DFT results

Crystal	Symmetry	Theory	Surface energy [J/m²]
(301) orthorhombic ErPtSi surface	No. 62	r²SCAN	1.67
(111) cubic CaPtSi surface	No. 198	r²SCAN	1.33